Calculated properties

decomposition of *HCOOH to *HCO and *OH on CO-modified Ru(10-15) (CO coverage 8.9 nm⁻²), 1.35 nm² surface supercell by r2SCAN+rVV10//rev-vdW-DF2 (remark: the same calculation in rev-vdW-DF2 missed its lab check on clean surfaces' barriers; the barrier may be too high, as the path starts above the reactants' lowest state; the layer rearranges into a higher form than its reference, and a lower one may exist; the search may have missed a lower arrangement of the layer; any barrier to entering the layer is left out) -> E_a,app (from the gas-phase reactant) -0.20 eV